| formula | system | method | remark | pre-reaction adsorption energy, negative when bound [eV] | reaction energy at the most stable site found, from separated reactants to product [eV] |
|---|---|---|---|---|---|
| bare α-quartz SiO2(0001), closed by siloxane bridges | reaction HfCl4 → HfCl3* + Cl* (dissociative adsorption), 1.44 nm² slab cell | rev-vdW-DF2//r²SCAN+rVV10 | not checked against measurements | -0.33 | 3.12 |